| Crystal | System | Method | Remark | Isotropic hyperfine parameter A_iso of ¹⁴N [MHz] | ¹⁴N anisotropic hyperfine constant b (A∥ = a + 2b) [MHz] |
|---|---|---|---|---|---|
| wurtzite aluminium nitride | Re replacing Al, charge +3, spin 1/2, about Cs symmetry, nucleus: N with 1 Re at 1.88 Å and 3 Al at 1.99 to 2.01 Å, 1.88 Å from the atom with the most spin | r2SCAN on HSE06 geometries | in a test radical the isotropic part was over 25% off the all-electron value | 2.61 | 4.63 |